Computed values

A neutral P vacancy in wurtzite AlP (P63mc) (36-atom cell) was studied in GGA-PBE (remark: doubtful), where its net spin moment of the cell equals 0.248 μB and its largest spin moment on one atom equals 0.062 μB.